AlIn<sub>3</sub>N<sub>4</sub> (R-3m, No. 166), (11-20) face, 8.0 Å thick film by PBEsol+D3 → electron work function 4.4 eV
ZnTa<sub>2</sub>O<sub>6</sub> (zinc tantalate) (P4<sub>2</sub>/mnm, No. 136), (100) face, 9.5 Å thick film by HSE06 → nearest-neighbor distance averaged over all atoms 1.904 angstrom, vertical distance between the film's topmost and bottommost nuclei 9.266 angstrom, minimum nearest-neighbour distance 1.843 angstrom
Pt<sub>2</sub>YMgSi<sub>2</sub> (P-3m1, No. 164), (11-20) face, 10.5 Å thick film by HSE06 → computed E<sub>gap</sub> 0.0 eV
RuMoWV (F-43m, No. 216), (110) face, 10.8 Å thick film by HSE06 (remark: doubtful: it includes the strain energy of another functional's geometry) → surface energy σ 3.0 J/m2